{"compound": "a-InGaZnO4 model prepared by cooling at 3 K/ps", "system": "O atom (bonded to 2 In, 1 Ga and 1 Zn; 3.49 Å from the defect) at an O vacancy (charge 0; the missing O was bonded to 1 Ga and 3 Zn; nearest metals Ga at 1.6 Å, Zn at 1.8 Å, Zn at 1.8 Å, Zn at 3.1 Å and Ga at 3.4 Å)", "method": "HSE06 on r²SCAN geometries", "remark": "such values missed their lab check; a learned potential made the glass; the sign means little, as η is near 1", "quadrupole coupling C_Q of ¹⁷O [MHz]": 2.36}